Computed values

Compound & Symmetry & Functional & Remark & Formation energy [eV per atom] \\
\hline
ZrV2H4 & I41/a & PBEsol & doubtful: it includes the strain energy of another functional's geometry & -0.48 \\
ZrMoGeSi$_{3}$ & Amm2 & WC & - & -0.40 \\
Pt$_{8}$Ga$_{2}$Te & P4/mmm & PBEsol & - & -0.34 \\
YScGaN3 & P3m1 & PBEsol & - & -1.30 \\
NbSi$_{4}$C$_{5}$ & Imm2 & MACE-MPA-0 (machine-learned potential) & - & -0.08 \\
V$_{3}$Co & Pm$\bar{3}$n & MACE-MPA-0 (machine-learned potential) & - & -0.18 \\
MgHfSb$_{2}$ & R$\bar{3}$m & PET-OMAD-S (machine-learned potential) & - & -0.37 \\
Mg2ZnS2Se & Cm & LDA & - & -1.20 \\